Simulation summary

ordered Hf<sub>0.75</sub>Zr<sub>0.25</sub>Fe [P4/mmm] by PBEsol => V/N 14.9 Å3/atom
NaSbSe<sub>2</sub> [R-3m] by r²SCAN => V/N 25.7 Å3/atom